ZrAu (space group #123) by DFT-PBEsol → volume 19 Å³/atom
Mn2FePdCoNi (space group #107) by SevenNet-l3i5 (machine-learned potential) (remark: doubtful: it relaxed to a cell whose proportions differ from the given one's by over 8%) → volume 13 Å³/atom